TiCu$_{2}$Pd in P4/mmm; HISS (remark: doubtful: the cell and its end members may not have kept one structure); ΔE$_{mix}$ vs. Pm$\bar{3}$m TiPd$_{3}$ and Pm$\bar{3}$m TiCu$_{3}$: -113.1 meV/atom
Ti2Cu5Pd in I4/mmm; PET-OMat-S (machine-learned potential) (remark: doubtful: the cell and its end members may not have kept one structure); ΔE$_{mix}$ vs. Pm$\bar{3}$m TiPd$_{3}$ and Pm$\bar{3}$m TiCu$_{3}$: 10.26 meV/atom